Simulation summary

Mg3MnS4 in Pm-3m / r2SCAN / magnetic moment 0.00 μB per atom
ScYSe3 in #161 / r2SCAN+rVV10 / volume 26.1 Å³ per atom
Cs3BAs2 in #15 / r2SCAN / density 3.90 g/cm³ / energy above competing phases -74 meV/atom / cohesive energy 2.87 eV/atom; vs experiment: Cs3BAs2 (monoclinic): density 3.929 g/cm³ (single crystal, X-ray density)
elemental sulfur in #152, nonmagnetic calculation / PBE / formation energy 0.04 eV per atom; vs experiment: S (monoclinic β, P21/c): formation enthalpy 0.3 kJ/mol (relative to rhombic sulfur)
cobaltous chloride in #64 / PBE / formation energy -0.61 eV per atom; vs experiment: CoCl2 (CdCl2 type, R-3m): formation enthalpy -313 kJ/mol
Co2O5P in #62 / r2SCAN+U / largest atomic moment 2.86 μB / magnetisation 0.00 T / lead of parallel spins over the best other order -121 meV per magnetic atom
chalcopyrite ZnGeP2 in I-42d / r2SCAN / calculated least direct gap 1.63 eV; vs experiment: smallest direct gap 2.37 eV (chalcopyrite, 300 K, A transition, pseudodirect material)
AuPd in #141 / r2SCAN+rVV10 / density 15.82 g/cm³ / energy above competing phases -14 meV/atom / cohesive energy 4.24 eV/atom / states at Fermi level 0.36 per eV per atom
Mn4O5 in #11 / r2SCAN+U / magnetic moment 0.89 μB per atom
ZrNa2S3 in #11 / rev-vdW-DF2 / mass that the first step gives off as S 13.7 %
Os3WTm2 in #194, nonmagnetic calculation / PBE / volume 18.2 Å³ per atom
BiGa5Ba5 in #187 / r2SCAN / magnetic moment 0.00 μB per atom
LiOH·H2O in #12 / GW (G0W0 from r2SCAN) / calculated band gap 8.82 eV
CaCu5-type Fe5Th / PBE / largest atomic moment 2.19 μB / magnetisation 1.32 T / size of the spin polarisation at Fermi level 4 % / lead of parallel spins over the best other order 73 meV per magnetic atom
dimercury oxide in #152 / r2SCAN+rVV10 / formation energy -0.29 eV per atom
Al2MgSi2 in #164 / r2SCAN / volume 19.1 Å³ per atom